Computed values

r2SCAN meta-GGA gives Ga_As near the interface of Al$_2$O$_3$-capped, cation-terminated In$_{0.5}$Ga$_{0.5}$As(001) (7.9 Å deep in In$_{0.5}$Ga$_{0.5}$As from its bottom cation-terminated (001) interface with Al$_2$O$_3$ (interface 2), site with 2 Ga and 2 In nearest neighbors) (remark: one site in one model; the same calculation in HSE06 missed its lab check) a thermodynamic charge-state transition energy (0/-1) from the valence band top of In$_{0.5}$Ga$_{0.5}$As of 0.19 eV.